KLa$_2$NbO$_6$ (space group No. 12) was studied in MS2 (remark: doubtful: it includes the strain energy of another functional's geometry), where its enthalpy of formation equals -3.22 eV atom⁻¹.
La$_2$NiGa$_{10}$ (space group No. 139) was studied in PBEsol+DMFT, where its maximum long-time d-shell magnetic moment in the paramagnetic phase equals 0.061 μB, its largest instantaneous d-electron local moment equals 0.985 μB and its quasi-particle mass in units of the bare band mass equals 1.040.